Simulation summary

Q: What does MACE-MPA-0+D3(BJ) (machine-learned potential) give for RuLaBa$_{2}$O$_{6}$ (R$\bar{3}$, no. 148) (+2% uniaxial strain along [0001])?
A: The energy relative to the unstrained cell is 1.913 meV/atom and the uniaxial stress, positive in tension is 1.852 GPa.

Q: What does MACE-MPA-0 (machine-learned potential) give for Co$_{4}$RuNb (F$\bar{4}$3m, no. 216) (+1.5% biaxial strain in the (111) plane, other dimensions held)?
A: The energy relative to the unstrained cell is 8.418 meV/atom and the mean in-plane stress, positive in tension is 6.910 GPa.

Task: estimate the DFT (r2SCAN) result for LiZn2GaS4 (I-42m) (-0.8% biaxial strain in the (100) plane).
Answer: energy relative to the unstrained cell 0.695 meV/atom and mean in-plane stress, positive in tension -0.687 GPa

Task: estimate the rev-vdW-DF2 result for WMo3S4Te4 (P-6m2) (+2.25% shear strain between [11-20] and [1-100]).
Answer: energy relative to the unstrained cell 1.332 meV/atom and shear stress 1.153 GPa

Q: What does DFT (PBEsol) give for Zn$_{3}$STe$_{2}$ (P3m1, no. 156) (+1% uniaxial strain along [1-100])?
A: The energy relative to the unstrained cell is 0.450 meV/atom and the uniaxial stress, positive in tension is 0.670 GPa.

Task: estimate the CHGNet 0.3.0 (machine-learned potential) result for CsRb2RhO4 (I-4m2) (-3% uniaxial strain along [001], other dimensions held).
Answer: energy relative to the unstrained cell 1.893 meV/atom and uniaxial stress, positive in tension -0.812 GPa

Task: estimate the r2SCAN+D3(BJ) result for C$_{2}$Cl$_{4}$N$_{3}$P (Cmcm, no. 63) (+1.5% biaxial strain in the (010) plane, other dimensions held).
Answer: energy relative to the unstrained cell 0.583 meV/atom and mean in-plane stress, positive in tension 0.300 GPa

Q: What does DFT (r2SCAN) give for ordered Si$_{0.5}$Sn$_{0.5}$ (P4$_{1}$22, no. 91) (+3.6% shear strain between [100] and [001])?
A: The energy relative to the unstrained cell is 5.291 meV/atom and the shear stress is 1.685 GPa.

Task: estimate the DFT (PBEsol) result for TlC$_{4}$O$_{2}$F$_{2}$ (P$\bar{1}$, no. 2) (+0.75% uniaxial strain along [010]).
Answer: energy relative to the unstrained cell -0.017 meV/atom and uniaxial stress, positive in tension 0.097 GPa

Task: estimate the PET-MAD-S 1.6 (machine-learned potential) result for GaAu$_{2}$Mg$_{2}$ (Immm, no. 71) (+1% biaxial strain in the (010) plane).
Answer: energy relative to the unstrained cell 1.200 meV/atom and mean in-plane stress, positive in tension 1.028 GPa

Q: What does MACE-MPA-0 (machine-learned potential) give for Al$_{4}$CuRu (P4/mmm, no. 123) (+2.25% biaxial strain in the (001) plane)?
A: The energy relative to the unstrained cell is 5.417 meV/atom and the mean in-plane stress, positive in tension is 2.403 GPa.

Task: estimate the optB88-vdW result for Cu$_{2}$BaO$_{2}$ (I4$_{1}$/amd, no. 141) (+2% biaxial strain in the (001) plane).
Answer: energy relative to the unstrained cell 3.553 meV/atom and mean in-plane stress, positive in tension 1.640 GPa